DFT results

layered hexagonal phase of AlN with a lutetium cation fraction of 4.17%, constrained to stay flat (stress-free, one quasi-random Al46Lu2N48 cell) was studied in r2SCAN+rVV10, where its volume per cation equals 19.86 Å³ and its c/a equals 1.259.
Within r2SCAN+rVV10, wurtzite AlN with 8.33% B on the cation sublattice (stress-free, one quasi-random Al44B4N48 cell, lowest unconstrained path found for polarization reversal in 48 formula units) is found to have a transition-state cell volume normalized per cation site of 20.32 Å³, a (c/a)_TS of 1.621 and a calculated energy band gap (at the transition state) of 4.48 eV.
wurtzite AlN co-doped with Mg (8.33% of cation sites) and Si (8.33% of cation sites) ((0001) film at +1% biaxial strain, one quasi-random Al40Mg4Si4N48 cell) was studied in r2SCAN+rVV10, where its volume per cation equals 21.15 Å³, its c/a equals 1.577, its average internal cell parameter u, in units of c equals 0.3845 and its (σxx + σyy)/2 with z along the plane normal, tensile positive equals 4.4 GPa.
Within r2SCAN+rVV10, layered hexagonal (held flat) AlN with Zn on 25% of the cation sites and Zr on 25% of the cation sites (stress-free, one quasi-random Al24Zn12Zr12N48 cell) is found to have a volume per cation of 22.82 Å³ and a c/a of 1.282.
Si-substituted Pca2₁ HfO2, 6.25% of cation sites ((001) film at -1% biaxial strain, one quasi-random Hf30Si2O64 cell) was studied in r2SCAN+rVV10, where its volume per cation equals 32.50 Å³, its mean polar shift of the anions from ideal fluorite positions equals 0.232 angstrom and its (σxx + σyy)/2 with z along the plane normal, tensile positive equals -4.2 GPa.
Ba-doped polar orthorhombic HfO2 (Pca2₁) with Ba on 3.12% of cation sites and charge-compensating vacancies on 1.56% of O sites (clamped to the polar phase's (001) plane at +3% biaxial strain, in its own lowest orientation, one quasi-random Hf31BaO63 cell) was studied in r2SCAN+rVV10, where its volume per cation equals 34.57 Å³ and its (σxx + σyy)/2 with z along the plane normal, tensile positive equals 7.6 GPa.
wurtzite Ga0.75Sc0.25N with 12.5% Y on the cation sublattice (stress-free, one quasi-random Ga30Sc12Y6N48 cell) was studied in r2SCAN+rVV10, where its volume per cation equals 25.39 Å³, its c/a equals 1.541 and its average internal cell parameter u, in units of c equals 0.3933.
wurtzite AlN with 33.3% Er on the cation sublattice (stress-free, one quasi-random Al32Er16N48 cell, uniform polarization reversal through the layered hexagonal structure) was studied in r2SCAN+rVV10 (remark: 4f levels left out), where its transition-state cell volume normalized per cation site equals 24.09 Å³, its (c/a)_TS equals 1.291 and its calculated energy band gap (at the transition state) equals 1.83 eV.
wurtzite Al0.75Sc0.25N with 16.7% In on the cation sublattice (stress-free, one quasi-random Al28Sc12In8N48 cell, uniform polarization reversal through the layered hexagonal structure) was studied in r2SCAN+rVV10, where its transition-state cell volume normalized per cation site equals 22.88 Å³, its (c/a)_TS equals 1.272 and its calculated energy band gap (at the transition state) equals 2.44 eV.
Within r2SCAN+rVV10, O-deficient t-Hf0.5Zr0.5O2 (P42/nmc) with 3.12% of O sites vacant and uncompensated (clamped to the polar phase's (001) plane at 0% biaxial strain, in its own lowest orientation, one quasi-random Hf16Zr16O62 cell) is found to have a volume per cation of 33.42 Å³ and a (σxx + σyy)/2 with z along the plane normal, tensile positive of 1.4 GPa.
Within r2SCAN+rVV10, Ga-doped polar orthorhombic ZrO2 (Pca2₁) with Ga on 6.25% of cation sites and charge-compensating vacancies on 1.56% of O sites (stress-free, one quasi-random Zr30Ga2O63 cell) is found to have a volume per cation of 33.73 Å³ and a mean polar shift of the anions from ideal fluorite positions of 0.238 angstrom.
Within r2SCAN+rVV10, Ti-substituted Pca2₁ ZrO2, 9.38% of cation sites (stress-free, one quasi-random Zr29Ti3O64 cell) is found to have a volume per cation of 33.60 Å³ and a mean polar shift of the anions from ideal fluorite positions of 0.260 angstrom.
Mg-doped Al0.75Sc0.25N in the planar-constrained layered hexagonal phase (12.5% cation substitution, compensating vacancies at 4.17% of N sites) (stress-free, one quasi-random Al30Sc12Mg6N46 cell) was studied in r2SCAN+rVV10, where its volume per cation equals 21.81 Å³ and its c/a equals 1.245.
Within r2SCAN+rVV10, polar orthorhombic (Pca21) ZrO2 with Sc on 6.25% of the cation sites and compensating vacancies on 1.56% of the O sites ((001) film at 0% biaxial strain, one quasi-random Zr30Sc2O63 cell, uniform polarization reversal with the polar and spacer layers swapping roles) is found to have a transition-state cell volume normalized per cation site of 33.91 Å³ and a calculated energy band gap (at the transition state) of 4.24 eV.
Within r2SCAN+rVV10, wurtzite AlN with Zn on 12.5% of the cation sites and Hf on 12.5% of the cation sites (stress-free, one quasi-random Al36Zn6Hf6N48 cell, uniform polarization reversal through the layered hexagonal structure) is found to have a transition-state cell volume normalized per cation site of 21.04 Å³, a (c/a)_TS of 1.284 and a calculated energy band gap (at the transition state) of 1.61 eV.
Mg-doped polar orthorhombic Hf0.5Zr0.5O2 (Pca2₁) with Mg on 3.12% of cation sites and charge-compensating vacancies on 1.56% of O sites ((111) film at -1% biaxial strain, one quasi-random Zr16Hf15MgO63 cell) was studied in r2SCAN+rVV10, where its volume per cation equals 33.16 Å³, its mean polar shift of the anions from ideal fluorite positions equals 0.279 angstrom and its (σxx + σyy)/2 with z along the plane normal, tensile positive equals -3.5 GPa.